1. L12 Fe3Ni (Pm-3m), +1% uniaxial strain along [001]: DFT (PBEsol) D$_{calc}$ 8.893 g/cm³, average nearest-neighbor distance ⟨d$_{NN}$⟩ 2.451 angstrom, shortest Ni–neighbor distance in the first coordination shell 2.451 angstrom, distance from nickel to the furthest atom in its first coordination sphere 2.468 angstrom, average strain perpendicular to the loading direction -0.364 %
2. Y$_{2}$GaSn$_{2}$Sb (Amm2, #38): DFT (PBE) D$_{calc}$ 6.469 g/cm³, average nearest-neighbor distance ⟨d$_{NN}$⟩ 3.024 angstrom, lattice parameter along the a axis 6.421 angstrom, unit-cell parameter b 4.397 angstrom, lattice parameter c 11.03 angstrom, average Sb-site bond length (9 nearest neighbors) 3.269 angstrom
3. LiAlHf$_{2}$O$_{6}$ (Pmm2, #25): DFT (PBEsol) D$_{calc}$ 6.457 g/cm³, average nearest-neighbor distance ⟨d$_{NN}$⟩ 1.960 angstrom, lattice parameter along the a axis 3.431 angstrom, unit-cell parameter b 9.153 angstrom, lattice parameter c 3.987 angstrom, average Al-site bond length (8 nearest neighbors) 2.519 angstrom
4. SnGeC$_{3}$ (R3m, #160): r2SCAN meta-GGA D$_{calc}$ 6.009 g/cm³, average nearest-neighbor distance ⟨d$_{NN}$⟩ 1.914 angstrom, lattice parameter along the a axis 3.289 angstrom, lattice parameter c 40.24 angstrom, average C-site bond length (4 nearest neighbors) 1.992 angstrom